compound	system	functional	remark	result
bare a-InGaZnO4	C atom (in C2H6Ga; bonded to 3 H and Ga; C-Ga 1.96 Å) of reacted GaMe3 (split into C2H6Ga (on O) and CH3 (on Ga)), θ = 0.86 nm⁻²	HSE06 ΔSCF on r2SCAN+rVV10 geometries	not checked against measurements; one small patch, and a learned potential made the glass; other products may be lower	C 1s core-level shift (CLS) referenced to C with 3 H and one Ga as bonded neighbors in the free TMGa molecule -0.02 eV
methylated amorphous SiO2 with 2.8 Si-CH3/nm² and 1.4 OH/nm² (model of SiOCH)	reaction O-H* + Ru(tmm)(CO)3 → O-Ru(CO)3(tmm·H)* (Ru(tmm)(CO)3 = tricarbonyl(trimethylenemethane)ruthenium) at a full inhibitor layer of (dimethylamino)dimethyl(3,3,3-trifluoropropyl)silane (bound by SiMe2(C2H4CF3)(NMe2) + H* → SiC5H10F3* + C2H7N; 0.7 per nm²), 1.45 nm² surface unit cell, gas-phase pressure of 10 Pa	transition-state theory on r2SCAN+rVV10	not checked against measurements; an unconfirmed saddle; includes a rearrangement of the surface; one patch of a glass that a learned potential made; the product can fall back, so it assumes a further step that takes 1 s; the slab may have a lower form; with estimated vibrations	log10 of the site-normalised net rate (s⁻¹) at 150 °C, parallel reactions not considered -20.8; log10 of the site-normalised net rate (s⁻¹) at 250 °C, parallel reactions not considered -19.5; log10 of the site-normalised net rate (s⁻¹) at 350 °C, parallel reactions not considered -18.6